DFT results

the monoclinic Cu4NiCo (010) surface [Cm] (d_slab = 3.7 Å) was studied in LDA, where its calculated bandgap energy equals 0.0 eV.